BiCaF5 in C2/c, no. 15 by r2SCAN shifted to the HSE06 gap → long-wavelength refractive index 1.54, high-frequency dielectric constant 2.38, n(589 nm) 1.56, long-wavelength Δn 0.026, double refraction for 589 nm light 0.024, Abbe number (νd) 40
BiCa2K2P in P4mm, no. 99 by r2SCAN shifted to the HSE06 gap+SOC → long-wavelength refractive index 2.51, high-frequency dielectric constant 6.30, n(589 nm) 3.06, long-wavelength Δn 0.018, double refraction for 589 nm light 0.120, direct optical absorption onset E_onset at 1 μm⁻¹ 1.58 eV